formula  space group  system  method  result
CsMnC3N3  #225  -1.5% uniaxial deformation along [111]  r2SCAN  density of states within about 0.4 eV of the Fermi energy 0.212 states/eV per atom; spin polarization around the Fermi energy -100 %; maximum atom-resolved spin moment 1.488 Bohr magnetons
Ti3Rh6In2Sn  #71  -  PBEsol  density of states within about 0.4 eV of the Fermi energy 0.453 states/eV per atom; G_VRH 82.34 GPa; E_Hill 217.5 GPa; ν_VRH 0.321; longitudinal wave velocity of the polycrystalline aggregate 5.566 km/s; shear sound speed (polycrystalline) 2.859 km/s
Mg3Y3RhCuZn  #190  +1.12% shear, axes [1-100] and [11-20]  PBEsol  density of states within about 0.4 eV of the Fermi energy 0.719 states/eV per atom; elastic strain energy 0.209 meV atom⁻¹; shearing stress (τ) 0.276 GPa
Ba2LuWO6  #123  ordered P4/mmm structure with 33% unlike-atom pairs  r2SCAN  density of states within about 0.4 eV of the Fermi energy 0.257 states/eV per atom; ΔE relative to the Fm-3m configuration 103.2 meV atom⁻¹
ZrTaMo2S8  #25  ε_biax = +2% in the (010) plane, all other strains zero  r2SCAN  density of states within about 0.4 eV of the Fermi energy 0.492 states/eV per atom
Mn4CoPd15  #123  constrained to the Mn4CoNi15 lattice  PBEsol  density of states within about 0.4 eV of the Fermi energy 0.950 states/eV per atom; spin polarization around the Fermi energy 17.64 %; maximum atom-resolved spin moment 3.085 Bohr magnetons
L12 ScGa3  #221  -  HISS  density of states within about 0.4 eV of the Fermi energy 0.320 states/eV per atom
C4N5S3  #2  -  OFR2  density of states within about 0.4 eV of the Fermi energy 0.186 states/eV per atom